First-principles data

At the r2SCAN level, Zn₃Sn₂O₅ (space group R3m, #160) (remark: doubtful: it includes the strain energy of another functional's geometry) shows an E_f of -1.30 eV atom⁻¹. According to PBE, Ni₂TaTiSi₄ (space group P2/m, #10) has a computed band-gap energy of 0.00 eV. At the PET-OMat-S (machine-learned potential) level, Al₂PSb (space group R3m, #160) (+2% biaxial strain in (0001), no Poisson relaxation) shows an E_strained − E_unstrained of 8.687 meV per atom and an average in-plane stress (σxx + σyy)/2 (tensile > 0) of 2.674 GPa. At the PBEsol level, Zr₂SrBaO₆ (space group Pmm2, #25) (uniaxially strained by -2% along [100]) shows a mean atomic volume of 14.3 Å³/atom. According to PBEsol, AlCuRh (space group Pmmm, #47) (with the lattice vectors of CoCuAl) has an electronic DOS in a window of about ±0.2 eV centered on the Fermi energy of 0.769 states/eV per atom. At the r2SCAN level, AlInBN₃ (space group P3m1, #156) shows a mean atomic volume of 10.5 Å³/atom. According to r2SCAN, a nanosheet of W₃Se₅Te (remark: doubtful) has an electron affinity of 3.50 eV. At the PBEsol level, CuW (space group P4/nmm, #129) shows a mass density of 14.81 g/cm3, a mean nearest-neighbour (NN) spacing of 2.570 Å, a cell parameter a of 3.177 Å, a c lattice constant of 5.495 Å and an average nearest-neighbor distance at the 14-coordinate W site of 2.822 Å. At the HSE06@PBE level, AlAs (space group F4̄3m, #216) (with the lattice vectors of AlP) shows a computed band-gap energy of 1.96 eV. In experiments on unstrained AlAs (F-43m), the band gap is 2.16 eV (approximate). At the PBE level, a sheet of Ga2TeSe (-1% uniaxial strain along a shortest lattice vector) (remark: doubtful) shows an ionization potential (IP) of 5.46 eV. At the PBE level, TlMgH₃ (space group Pm3̄m, #221) (+3% biaxial strain in (110), no Poisson relaxation) (remark: without LO-TO splitting) shows a maximum zone-center phonon frequency (no LO-TO splitting) of 1040 cm⁻¹. At the PBE+D3(BJ) level, GaAgSSe (space group P6̄m2, #187) (with the lattice vectors of InGaSSe) shows a mean nearest-neighbour (NN) spacing of 2.414 Å and an average nearest-neighbor distance at the 4-coordinate Ag site of 2.501 Å. According to r2SCAN, rock-salt MgSe (space group Fm3̄m, #225) has a polycrystalline shear modulus in the Voigt-Reuss-Hill approximation of 47.07 GPa, a VRH Young's modulus of 114.5 GPa, an energy relative to wurtzite of 14.73 meV per atom, an isotropic Poisson ratio (VRH) of 0.216 and a polycrystalline longitudinal elastic wave velocity vl of 5.558 km/s. At the PBEsol level, Al₄W (space group Cm, #8) (+1% uniaxial deformation along [001], cell otherwise fixed) shows an E_strained − E_unstrained of 1.091 meV per atom and a uniaxial stress (tension positive) of 2.309 GPa. According to SevenNet-l3i5 (machine-learned potential), FeScBi₂O₆ (space group R3, #146) has a polycrystalline shear modulus in the Voigt-Reuss-Hill approximation of 45.59 GPa, a VRH Young's modulus of 119.2 GPa, a C11 of 199.7 GPa, a C12 of 108.2 GPa, a C13 of 55.55 GPa and a C33 of 130.7 GPa. At the r2SCAN level, NbVSe₄ (space group P2₁/c, #14) shows an average nearest-neighbor distance at the 3-coordinate Se site of 2.558 Å.